Calculated properties

[RPBE] a Ge dangling bond (backed by three O) near the interface of GeO2 on Ge(001), 3.7 Å into the amorphous GeO2 from interface 2, total charge 0, reaction: Ge-H + NH3 → Ge-NH2 + H2 (remark: one path at one site in one model; the bonds that change differ from those named; more than one step, with one saddle converged; not checked against measurements): transition-state energy ETS referenced to the isolated neutral passivated dangling bond and NH3(g) = 2.23 eV